{"compound": "ZrNb5C6", "space_group": "R32", "system": "external pressure of 3 GPa", "method": "rSCAN", "remark": "doubtful: the average over energy may be far from the value at the Fermi level itself, and can even change the other way", "density of states within about 0.4 eV of the Fermi energy [states/eV per atom]": 0.685}
{"compound": "ordered In0.5GaAl0.5O3", "space_group": "R3", "method": "GGA-PBE", "calculated direct gap E_g,dir [eV]": 3.201}
{"compound": "GeBi2Sb2Te7", "space_group": "P-3m1", "method": "DFT-LDA", "remark": "doubtful: the gap is so narrow that the bands may be inverted", "effective mass of electrons [mₑ]": 0.10}
{"compound": "ordered W0.5Mo0.5", "space_group": "Cmmm", "system": "-3.6% biaxial strain in (001), no Poisson relaxation", "method": "MACE-MPA-0 (machine-learned potential)", "strain energy [meV per atom]": 116.0, "mean in-plane stress (negative in compression) [GPa]": -36.49}